Calculated properties

compound & system & method & remark & result \\
\hline
reaction Al(EtCp)(CH3)2* → Al(CH3)2* + (EtCp)* on Al/Ni-terminated NiAl(110) & - & RPBE//rev-vdW-DF2 & this method puts whole depositions too far uphill & reaction energy relative to isolated adsorbed species, without coadsorbate interactions -0.65 eV \\
reaction Al(acac)I2* → AlI2* + acac* on Al-terminated θ-CuAl2(001) & acac: acetylacetonate & rev-vdW-DF2 & this method puts whole depositions too far uphill; an adsorbate has partly split; the surface itself rearranges & reaction energy relative to isolated adsorbed species, without coadsorbate interactions 0.12 eV \\
Si(100)-2×1 with the dangling bond of every dimer atom saturated by one F & etch step (*O)2(*SiF)SiF + F2(g) → (*O)2SiF2 + *SiF2 (F2 breaking the Si-Si dimer bond; O inserted in two of its back bonds), supercell cross-section 1.18 nm² & HSE06-D3(BJ)//r²SCAN+rVV10 & not checked against measurements & energy change on forming the product from the separated reactants -8.72 eV \\
step in which adsorbed CCHCHCCHCHCH2CO and adsorbed O react to give adsorbed CCHCHCCHCHCHCO and adsorbed OH on Rh(211) & - & rev-vdW-DF2 & not checked against measurements & reaction energy relative to isolated adsorbed species, without coadsorbate interactions -0.21 eV \\
amorphous HfO2 with 6.7 OH per nm² & reaction O-H* + Hf(NMe2)4 → O-Hf(NMe2)3* + HNMe2 (Hf(NMe2)4 = tetrakis(dimethylamido)hafnium) at a full inhibitor layer of benzenethiol (bound by PhSH + OH* → C6H5S* + H2O; 4.2 per nm²), 1.19 nm² cell & optB88-vdW//r²SCAN+rVV10 & not checked against measurements; a surface atom is drawn up, over an unknown barrier; one patch of a glass that a learned potential made & reaction energy to the adsorbed products, relative to the separated reactants 1.15 eV \\
hydroxylated (-111) surface of monoclinic ZrO2, with 4.5 bridging OH groups per nm² & reaction Zr(NMe2)4 → Zr(NMe2)3* + NMe2* (Zr(NMe2)4 = tetrakis(dimethylamido)zirconium) at a full inhibitor layer of (dimethylamino)trimethylsilane (bound by SiMe3(NMe2) + H* → SiC3H9* + C2H7N; 3.0 per nm²), simulation cell cross-section 1.33 nm² & rev-vdW-DF2//r²SCAN+rVV10 & not checked against measurements; other bonds change too & reaction energy to the adsorbed products, relative to the separated reactants 1.39 eV \\
clean tungsten (110) surface & reaction Hf(NMe2)4 → Hf(NMe2)3* + NMe2* (Hf(NMe2)4 = tetrakis(dimethylamido)hafnium) at a full inhibitor layer of butyl(dimethylamino)dimethylsilane (bound by SiMe2(nBu)(NMe2) → SiC8H20N* + ½ H2; 2.0 per nm²), simulation cell cross-section 1.48 nm² & r²SCAN+rVV10 & not checked against measurements; a product has no bond to the surface, and might desorb & reaction energy to the adsorbed products, relative to the separated reactants 0.74 eV \\
a-Al2O3 with an OH site density of 7.2 sites/nm² & reaction O-H* + CoCp2 → O-Co(C5H5)* + CpH (CoCp2 = bis(cyclopentadienyl)cobalt), simulation cell cross-section 1.11 nm² & rev-vdW-DF2//r²SCAN+rVV10 & not checked against measurements; one patch of a glass that a learned potential made; the slab has a lower form & reaction energy to the adsorbed products, relative to the separated reactants 0.12 eV \\
CH3CH(CH3)NHCCH* → CH3CH(CH3)NCCH* + H* on Co/Si-terminated CoSi(100) & - & RPBE//rev-vdW-DF2 & not checked against measurements & reaction energy relative to isolated adsorbed species, without coadsorbate interactions 0.42 eV \\
a-SiO2 with an OH site density of 4.1 sites/nm² & reaction O-H* + Hf(OiPr)4 → O-Hf(OiPr)3* + iPrOH (Hf(OiPr)4 = tetraisopropoxohafnium) at a full inhibitor layer of acetic acid (bound by AcOH + OH* → C2H3O2* + H2O; 3.4 per nm²), less one molecule per cell,, simulation cell cross-section 1.45 nm² & ωB97M-V//r²SCAN+rVV10 & not checked against measurements; one patch of a glass that a learned potential made; the separated products may be too high; the slab has a lower form & reaction energy including product desorption, relative to the separated reactants -0.95 eV \\
NH2* + O* → NH* + OH* step on the (111) surface of Al3Sc with mixed Al/Sc termination & - & r²SCAN+rVV10//rev-vdW-DF2 & not checked against measurements & reaction energy relative to isolated adsorbed species, without coadsorbate interactions 0.52 eV \\
clean Si(001)-(2×1) & reaction 2 As (top layer) → As2(g) + a dimer vacancy (desorption of a group V dimer) at the two atoms of one dimer (bare As and bare As), periodic surface cell, 2.36 nm² & RPBE//r²SCAN+rVV10 & not checked against measurements; its electronic state is in doubt & reaction energy to the separated products 4.25 eV \\
a-TiO2 with an OH site density of 4.1 sites/nm² & reaction O-H* + HfCl4 → O-HfCl3* + HCl at a full inhibitor layer of butylphosphonic acid (bound by BuPO3H2 + OH* → PC4H10O3* + H2O; 3.4 per nm²), less one molecule per cell,, simulation cell cross-section 1.46 nm² & optB88-vdW//r²SCAN+rVV10 & not checked against measurements; one patch of a glass that a learned potential made; the reference layer relaxed to a lower form & reaction energy including product desorption, relative to the separated reactants 1.05 eV \\
otherwise clean Ge(001)-2×1 & reaction I* + H* → HI(g) (recombinative desorption) at facing atoms of two dimer rows (Ge-I and Ge-H), 2.56 nm² cell & r²SCAN+rVV10 & not checked against measurements & reaction energy to the separated products 1.97 eV \\
the reaction MoF5* + SiCl3* → MoF4* + SiCl3F* on Si-terminated hexagonal MoSi2(10-11) & - & RPBE//rev-vdW-DF2 & this method puts whole depositions too far uphill; the surface itself rearranges & reaction energy relative to isolated adsorbed species, without coadsorbate interactions -0.61 eV \\
formation of Ti* and cyclo[CCHCHCHCHCH]* from Ti(cyclo[CCHCHCHCHCH])* on the Al3Ti(110) surface terminated by Al atoms & - & r²SCAN+rVV10//rev-vdW-DF2 & this method puts whole depositions too far uphill; may include the slab's own magnetism & reaction energy relative to isolated adsorbed species, without coadsorbate interactions 1.59 eV \\
dissociation of adsorbed PH2 into adsorbed PH and an adsorbed H atom on Ni-terminated δ-Ni2Si(100) (axes b < a < c) & - & rev-vdW-DF2 & not checked against measurements & reaction energy relative to isolated adsorbed species, without coadsorbate interactions 0.12 eV \\
otherwise H-covered Si(001) with a (2×1) reconstruction & reaction Cl* + H* → HCl(g) (recombinative desorption) at facing atoms of two dimer rows (Si-Cl and Ge-H), periodic surface cell, 2.36 nm² & r²SCAN+rVV10 & not checked against measurements; a state with two lone dangling bonds may have a lower, spin-polarized form & reaction energy to the separated products 2.90 eV \\
bare AlN(10-10) & reaction H2O(g) → OH* + H* (dissociative adsorption; OH goes to the Al atom and H to the N atom) at two top atoms that surface each other across a trough (bare Al and bare N), periodic surface cell, 1.23 nm² & rev-vdW-DF2//r²SCAN+rVV10 & not checked against measurements & E(product) − E(separated reactants) -2.66 eV \\
the reaction CN* → C* + N* on Mo(110) & - & r²SCAN+rVV10//rev-vdW-DF2 & not checked against measurements & reaction energy relative to isolated adsorbed species, without coadsorbate interactions -0.58 eV \\
amorphous SrTiO3 & reaction Ti-O + H2O → Ti-OH + H-O of one molecule with one Ti-O bond, lowest found in a search over such bonds & r²SCAN on r²SCAN+rVV10 geometries & the same calculation in r2SCAN+rVV10 missed its lab check on reaction energies; a learned potential made the glass; the search is unsure in glasses with a metal; the attacked bond doesn't fully break & energy change on reaction, starting from the free gas and the gas-free glass (negative when favoured) -1.14 eV \\
dissociation of adsorbed SiI2CH3 into SiICH3* and I* on Si-terminated t-WSi2(112) (tetragonal) & - & optB88-vdW//rev-vdW-DF2 & not checked against measurements & reaction energy relative to isolated adsorbed species, without coadsorbate interactions -0.40 eV \\
CH3NCH2* → CH3NCH* + H* on Si-terminated TiSi(210) (b < c < a) & - & r²SCAN+rVV10//rev-vdW-DF2 & not checked against measurements & reaction energy relative to isolated adsorbed species, without coadsorbate interactions 0.25 eV \\
elementary step CH3CHCH2* + * → CH3CHCH* + H* on Ir(111) & - & r²SCAN+rVV10//rev-vdW-DF2 & not checked against measurements & reaction energy relative to isolated adsorbed species, without coadsorbate interactions -0.30 eV \\
bare amorphous InGaZnO4 & reaction HfCl3* → HfCl2* + Cl* (further dissociation; following HfCl4 → HfCl3* + Cl*; the grafted Hf is bonded to three O of the surface), 1.16 nm² cell & r²SCAN+rVV10 & not checked against measurements; one patch of a glass that a learned potential made & reaction energy (to the product, at the best site found) -0.26 eV \\
Si3N4 (amorphous, surface NH2: 4.3 nm⁻², surface NH: 4.3 nm⁻²) & etch step (*N)SiF3 + HF(g) + H2O(g) → *NH + H2O(g) + SiF4(g) (HF breaking the last Si-N back bond, with H2O as the proton's relay; once the site has reacted with 2 HF; the site also has a dative bond to *NH2), scission of the 1.72 Å bond at five-coordinate Si, initially bound to F (1.61, 1.61, 1.63 Å) and N (1.72, 2.15 Å), 1.16 nm² cell & r²SCAN+rVV10 & not checked against measurements; its edge-sharing tetrahedra may be unusually reactive; one patch of a glass that a learned potential made; one site of one small amorphous model; the surface is metastable, as it has a lower form & energy of reaction for infinitely separated reactants and products -0.49 eV; reaction energy from separated reactants to adsorbed products -1.96 eV; ΔE for desorbing both volatile reaction products 1.47 eV \\
dissociation of adsorbed SiIOCH(CH3)2 into adsorbed CH3CH(CH3)O and SiI on the Si-terminated C54 TiSi2(111) surface & - & RPBE//rev-vdW-DF2 & not checked against measurements & reaction energy relative to isolated adsorbed species, without coadsorbate interactions 0.38 eV \\
clean copper (111) surface & reaction C2H5S* + H2O → EtSH + OH* at a full inhibitor layer of ethanethiol (bound by EtSH → C2H5S* + ½ H2; 6.1 per nm²), simulation cell cross-section 1.48 nm² & RPBE//r²SCAN+rVV10 & r2SCAN+rVV10 missed its lab check on layers' densities and losses & reaction energy to the adsorbed products, relative to the separated reactants 1.73 eV; reaction energy including product desorption, relative to the separated reactants 1.02 eV; reaction energy between isolated reactants and isolated products, surface annealed 0.50 eV; E_des of the gaseous product -0.71 eV \\
bare Ru(0001) & reaction RuO4 → RuO3* + O* at a full inhibitor layer of bis(dimethylamino)dimethylsilane (bound by SiMe2(NMe2)2 → SiC6H17N2* + ½ H2; 1.9 per nm²), 1.57 nm² cell & optB88-vdW//r²SCAN+rVV10 & not checked against measurements; other bonds change too; the inhibitors move aside, over an unknown barrier & reaction energy to the adsorbed products, relative to the separated reactants -5.11 eV \\
the reaction MoH2(Cp)* → MoH2* + (Cp)* on Mo/N-terminated β-Mo2N(001) & - & r²SCAN+rVV10//rev-vdW-DF2 & this method puts whole depositions too far uphill & reaction energy relative to isolated adsorbed species, without coadsorbate interactions 0.69 eV \\
the reaction TiI4* + AlCl3* → AlCl3I* + TiI3* on Al-terminated γ-TiAl(110) & - & r²SCAN+rVV10//rev-vdW-DF2 & this method puts whole depositions too far uphill; the energy of spin polarization is rev-vdW-DF2's; an adsorbed state has a lower form, perhaps behind a barrier; the slab's lower magnetic state isn't used & reaction energy relative to isolated adsorbed species, without coadsorbate interactions -0.91 eV \\
surface step TaCl5* + AlCl2* → TaCl4* + AlCl3* on the aluminum-terminated (110) face of Al3Ta & - & rev-vdW-DF2 & this method puts whole depositions too far uphill; the program warned about an electronic state & reaction energy relative to isolated adsorbed species, without coadsorbate interactions -1.44 eV \\